Simulation summary

Within LAK on r2SCAN geometries, a Ga atom (bonded to 5 O at 1.86 to 2.01 Å) in InGaZnO<sub>4</sub> (amorphous, low density, 4.75 g/cm³) (defect-free quenched configuration #4) (remark: such values missed their lab check; a learned potential made the glass; the sign means little, as η is near 1) is found to have a quadrupole coupling C_Q of ⁷¹Ga of -8.3 MHz. A Ga atom (bonded to 4 O; to 5 O without the defect; 2.45 Å from the defect) at an O vacancy holding two H (charge +2; as one H on metal and a hydroxyl; the missing O was bonded to 1 Ga and 3 Zn; nearest metals Zn at 1.8 Å, Zn at 1.9 Å, Zn at 2.1 Å, Ga at 2.4 Å and In at 3.4 Å) in amorphous oxide with a metal composition of In:Ga:Zn = 1:2:1 was studied in HSE06 on r2SCAN geometries (remark: such values missed their lab check; a learned potential made the glass), where its quadrupole coupling C_Q of ⁷¹Ga equals 14.6 MHz. Within LAK on r2SCAN geometries, a Ga atom (bonded to 4 O; 3.56 Å from the defect) at an O vacancy (charge 0; the missing O was bonded to 3 In; nearest metals In at 1.8 Å, In at 1.8 Å, In at 2.1 Å, Ga at 3.6 Å and Zn at 3.7 Å) in amorphous In-Ga-Zn oxide (In:Ga:Zn = 3:1:2) (remark: such values missed their lab check; a learned potential made the glass) is found to have a quadrupole coupling C_Q of ⁷¹Ga of -10.6 MHz. Within LAK on r2SCAN geometries, a Ga atom (bonded to 4 O; 3.40 Å from the defect) at interstitial H (charge -1; as a hydroxyl; nearest metals Ga at 2.4 Å, Ga at 2.5 Å, Ga at 2.5 Å, Ga at 2.6 Å and Ga at 2.9 Å) in amorphous Ga2O3 (remark: such values missed their lab check; a learned potential made the glass; metals trap two of the electrons, and in HSE06 such forms are almost never as stable as charge +1) is found to have a quadrupole coupling C_Q of ⁷¹Ga of -19.5 MHz. A Ga atom (bonded to 5 O; 3.35 Å from the defect) at an O vacancy (charge 0; the missing O was bonded to 3 In and 1 Ga; nearest metals Ga at 1.5 Å, In at 1.8 Å, In at 2.4 Å, In at 3.3 Å and Ga at 3.3 Å) in amorphous In-Ga-O with In:Ga = 3:1 was studied in DFT-r2SCAN (remark: such values missed their lab check; a learned potential made the glass), where its quadrupole coupling C_Q of ⁷¹Ga equals 13.9 MHz and its field-gradient asymmetry η equals 0.78. Within LAK on r2SCAN geometries, a Ga atom (bonded to 5 O; to 4 O without the defect; 3.75 Å from the defect) at an O vacancy (charge +2; the missing O was bonded to 2 In and 1 Ga; nearest metals In at 2.2 Å, Ga at 2.9 Å, Zn at 3.2 Å, In at 3.4 Å and Ga at 3.8 Å) in amorphous oxide with a metal composition of In:Ga:Zn = 2:1:1 (remark: such values missed their lab check; a learned potential made the glass; the sign means little, as η is near 1) is found to have a quadrupole coupling C_Q of ⁷¹Ga of -16.3 MHz. A Ga atom (bonded to 4 O at 1.79 to 1.90 Å) in amorphous Ga-Zn-O with Ga:Zn = 2:1 (defect-free quenched configuration #1) was studied in HSE06 on r2SCAN geometries (remark: such values missed their lab check; a learned potential made the glass), where its quadrupole coupling C_Q of ⁷¹Ga equals -21.1 MHz. Within HSE06 on r2SCAN geometries, a Ga atom (bonded to 4 O at 1.83 to 1.87 Å) in amorphous In-Ga-O with In:Ga = 1:1 (defect-free quenched configuration #4) (remark: such values missed their lab check; a learned potential made the glass) is found to have a quadrupole coupling C_Q of ⁷¹Ga of 9.4 MHz. Within HSE06 on r2SCAN geometries, a Ga atom (bonded to 5 O; 2.56 Å from the defect) at interstitial H (charge -1; as a hydroxyl; nearest metals Zn at 2.5 Å, Ga at 2.5 Å, Ga at 2.6 Å, Ga at 2.8 Å and Ga at 3.2 Å) in amorphous oxide with a metal composition of In:Ga:Zn = 2:3:1 (remark: such values missed their lab check; a learned potential made the glass; metals trap two of the electrons, and in HSE06 such forms are almost never as stable as charge +1) is found to have a quadrupole coupling C_Q of ⁷¹Ga of -7.7 MHz. A Ga atom (bonded to 4 O; 3.54 Å from the defect) at an O vacancy (charge +2; the missing O was bonded to 4 Ga; nearest metals Ga at 2.2 Å, Ga at 2.2 Å, Ga at 2.5 Å, Ga at 2.7 Å and Ga at 3.5 Å) in amorphous In-Ga-O with In:Ga = 1:5 was studied in DFT-r2SCAN (remark: such values missed their lab check; a learned potential made the glass), where its quadrupole coupling C_Q of ⁷¹Ga equals -24.2 MHz and its field-gradient asymmetry η equals 0.27. Within LAK on r2SCAN geometries, a Ga atom (bonded to 4 O; 3.40 Å from the defect) at an O vacancy (charge +2; the missing O was bonded to 1 In and 3 Zn; nearest metals In at 2.1 Å, Zn at 2.3 Å, Zn at 2.5 Å, Zn at 2.8 Å and Ga at 3.4 Å) in amorphous oxide with a metal composition of In:Ga:Zn = 1:1:2 (remark: such values missed their lab check; a learned potential made the glass) is found to have a quadrupole coupling C_Q of ⁷¹Ga of -9.3 MHz. Within LAK on r2SCAN geometries, a Ga atom (bonded to 4 O at 1.83 to 1.89 Å) in amorphous Ga-Zn-O with Ga:Zn = 1:2 (defect-free quenched configuration #1) (remark: such values missed their lab check; a learned potential made the glass) is found to have a quadrupole coupling C_Q of ⁷¹Ga of 16.5 MHz. Within HSE06 on r2SCAN geometries, a Ga atom (bonded to 5 O at 1.89 to 2.00 Å) in amorphous Ga-Zn-O with Ga:Zn = 5:1 (defect-free quenched configuration #1) (remark: such values missed their lab check; a learned potential made the glass) is found to have a quadrupole coupling C_Q of ⁷¹Ga of 25.4 MHz. Within DFT-r2SCAN, a Ga atom (bonded to 5 O; to 4 O without the defect; 3.39 Å from the defect) at interstitial H (charge -1; as a hydroxyl; nearest metals Zn at 2.6 Å, Ga at 2.6 Å, Ga at 2.7 Å, In at 3.3 Å and In at 3.3 Å) in amorphous In-Ga-Zn oxide (In:Ga:Zn = 1:3:2) (remark: such values missed their lab check; a learned potential made the glass; metals trap two of the electrons, and in HSE06 such forms are almost never as stable as charge +1) is found to have a quadrupole coupling C_Q of ⁷¹Ga of -29.6 MHz and a field-gradient asymmetry η of 0.38. A Ga atom (bonded to 4 O; 3.26 Å from the defect) at an O vacancy holding one H (charge -1; as H on metal; the missing O was bonded to 4 In; nearest metals In at 2.0 Å, In at 2.1 Å, In at 2.2 Å, In at 2.8 Å and Ga at 3.3 Å) in amorphous In-Ga-O with In:Ga = 1:2 was studied in DFT-r2SCAN (remark: such values missed their lab check; a learned potential made the glass; metals trap two of the electrons, and in HSE06 such forms are almost never as stable as charge +1), where its quadrupole coupling C_Q of ⁷¹Ga equals 7.5 MHz and its field-gradient asymmetry η equals 0.31. A Ga atom (bonded to 4 O; 3.31 Å from the defect) at an O vacancy holding one H (charge +1; as H on metal; the missing O was bonded to 1 In and 3 Zn; nearest metals In at 2.0 Å, Zn at 2.1 Å, Zn at 2.2 Å, Zn at 2.7 Å and Zn at 3.2 Å) in amorphous oxide with a metal composition of In:Ga:Zn = 3:1:1 was studied in HSE06 on r2SCAN geometries (remark: such values missed their lab check; a learned potential made the glass), where its quadrupole coupling C_Q of ⁷¹Ga equals -24.9 MHz. Within LAK on r2SCAN geometries, a Ga atom (neighbours O at 1.84, 1.87 and 1.91 Å; H at 1.57 Å; nearest metal Ga at 2.98 Å; 1.57 Å from the defect) at interstitial H (charge -1; as H on metal; nearest metals Ga at 1.6 Å, In at 2.4 Å, Zn at 2.9 Å, Ga at 2.9 Å and Ga at 3.0 Å) in amorphous oxide with a metal composition of In:Ga:Zn = 1:3:6 (remark: such values missed their lab check; a learned potential made the glass; usually not the lowest form at this charge) is found to have a quadrupole coupling C_Q of ⁷¹Ga of 19.1 MHz and a field-gradient asymmetry η of 0.73. Within r2SCAN with semicore states, a Ga atom (bonded to 4 O at 1.82 to 1.92 Å) in amorphous oxide with a metal composition of In:Ga:Zn = 5:1:6 (defect-free quenched configuration #2) (remark: such values missed their lab check; a learned potential made the glass) is found to have a quadrupole coupling C_Q of ⁷¹Ga of -17.8 MHz. Within LAK on r2SCAN geometries, a Ga atom (bonded to 4 O; 3.27 Å from the defect) at interstitial H (charge -1; as H on metal; nearest metals Zn at 1.6 Å, Zn at 1.8 Å, Zn at 2.6 Å, Ga at 2.9 Å and Zn at 3.2 Å) in amorphous Ga-Zn oxide (Ga:Zn = 1:5) (remark: such values missed their lab check; a learned potential made the glass; usually not the lowest form at this charge) is found to have a quadrupole coupling C_Q of ⁷¹Ga of -20.5 MHz. A Ga atom (bonded to 5 O; 3.84 Å from the defect) at interstitial H (charge -1; as H on metal; nearest metals Ga at 1.8 Å, Zn at 1.9 Å, In at 2.0 Å, Ga at 3.3 Å and Zn at 3.7 Å) in amorphous In-Ga-Zn oxide (In:Ga:Zn = 2:2:1) was studied in HSE06 on r2SCAN geometries (remark: such values missed their lab check; a learned potential made the glass; usually not the lowest form at this charge), where its quadrupole coupling C_Q of ⁷¹Ga equals -17.2 MHz. A Ga atom (bonded to 4 O at 1.82 to 1.91 Å) in amorphous Ga-Zn-O with Ga:Zn = 1:1 (defect-free quenched configuration #2) was studied in LAK on r2SCAN geometries (remark: such values missed their lab check; a learned potential made the glass), where its quadrupole coupling C_Q of ⁷¹Ga equals -16.8 MHz.